Within r²SCAN+SOC, Li3SbS4 (space group Pmn21, #31) is found to have a r2SCAN gap with the coupling of 2.64 eV.

Within r²SCAN, Li3Sc3HfS8 (space group R-3m, #166) is found to have a nearest neighbours (Hf–S) of 2.55 Å, a nearest neighbours (Sc–S) of 2.58 Å and a nearest neighbours (Li–S) of 2.66 Å.

Ba3YIrO6 (space group R-3c, #167) was studied in r²SCAN, where its electron density of states mass equals 3.8 m_e, its effective density of conduction states at 300 K equals 1.9e+20 per cm³, its distance to the next conduction band equals 0.18 eV, its hole mass equals 6.3 m_e, its hole density of states mass equals 16 m_e and its effective density of valence states at 300 K equals 1.6e+21 per cm³.

Within r²SCAN+rVV10, CaHAt (space group P4/nmm) is found to have a formation energy of -1.2 eV/atom.

Sc2Ni6Si (space group C2/m) was studied in r²SCAN, where its mean Bader basin volume (Sc) equals 10.3 Å³, its mean Bader basin volume (Ni) equals 13.7 Å³ and its mean Bader basin volume (Si) equals 12.6 Å³.

AuOsBr6 (space group C2/m, #12) was studied in r²SCAN+rVV10 shifted to the HSE06 gap, where its refractive index at long wavelengths equals 2.82, its electronic permittivity equals 7.92, its refractive index at 589 nm equals 2.71, its birefringence at long wavelengths equals 0.764, its birefringence at 589 nm equals 1.374 and its onset of direct absorption at 1 per μm equals 1.32 eV.

Within r²SCAN, Hf6Ga2Al (space group P-62m, #189) is found to have an electrons per atom (filled shells, Al 3p) of 2.5 and a band centre from the Fermi level (filled shells, Al 3p) of -2.08 eV.

Within r²SCAN, Eu2MnH6 (space group Fm-3m) is found to have a quadrupole coupling size (Mn) of 45.4 MHz, a highest NQR line (Mn) of 13.6 MHz, a field gradient Vzz (H) of 0.65 ×10²¹ V/m², a field gradient's asymmetry (H) of 0.10, a quadrupole coupling size (H) of 0.045 MHz and a highest NQR line (H) of 0.035 MHz.

ScMgCu2 (space group Fm-3m, #225) was studied in r²SCAN (remark: metallic, and in good metals electrons carry most of the heat), where its electronic thermal conductivity by Wiedemann Franz at 300 K equals 54 W/(m K), its bulk over shear modulus equals 2.05, its longitudinal sound speed equals 5.33 km/s, its transverse sound speed equals 2.89 km/s, its mean sound speed equals 3.23 km/s, its Debye temperature equals 382 K and its minimum lattice thermal conductivity equals 0.97 W/(m K).

Within r²SCAN+rVV10, Sn3SeS2 (space group Immm, #71) is found to have an interband ε2 (0.5 eV) of 20, an interband ε2 (0.75 eV) of 16, an interband ε2 (1 eV) of 17, an interband ε2 (1.25 eV) of 21, an interband ε2 (1.5 eV) of 23 and an interband ε2 (2 eV) of 33.

Within r²SCAN, Ca3IrZn (space group P21/c, #14) is found to have a mean Bader basin volume (Ca) of 16.7 Å³, a mean Bader basin volume (Ir) of 42.8 Å³ and a mean Bader basin volume (Zn) of 37.9 Å³.

Within r²SCAN+U, KPuTiO6 (space group P-31c, #163) is found to have a nearest neighbours (Ti–O) of 1.97 Å, a nearest neighbours (Pu–O) of 2.00 Å and a nearest neighbours (K–O) of 2.75 Å.